First-principles data

- K$_3$SnSb$_3$ [Cm, No. 8]: r2SCAN+rVV10 cell volume per atom 37.3 Å3/atom
- YRh$_2$B [P6$_2$22, No. 180]: r2SCAN meta-GGA occupied Rh d-state mismatch relative to copper 0.58 eV
- NaInS$_2$ [R$\bar{3}$m, No. 166]: an optimally tuned hybrid with spin-orbit coupling calculated E$_{gap}$ 3.27 eV [measured: band gap 2.3 eV]
- CuMn$_2$F$_6$ [Pca2$_1$, No. 29]: r2SCAN+U volumetric mass density 4.63 g/cm³, decomposition energy (negative if stable) 18 meV/atom
- Sr$_2$CdBi$_2$ [Cmc2$_1$, No. 36]: HSE06 hybrid DFT calculated smallest valence-to-conduction band separation at the same k-point 0.46 eV
- CaEuTh$_2$P$_4$ [R$\bar{3}$m, No. 166]: r2SCAN meta-GGA (remark: the magnetic order is undecided) maximum local magnetic moment 6.68 Bohr magnetons, magnetic polarization J 0.00 T, Fermi-level spin polarization magnitude 0.0 %, E(lowest non-FM order) − E(FM) -2 meV per magnetic atom
- AuAsF8 [P-1]: r2SCAN+D4 volumetric mass density 4.62 g/cm³, decomposition energy (negative if stable) 10 meV/atom
- MnAu [P4/nmm, No. 129]: r2SCAN meta-GGA formation energy per atom -0.30 eV atom⁻¹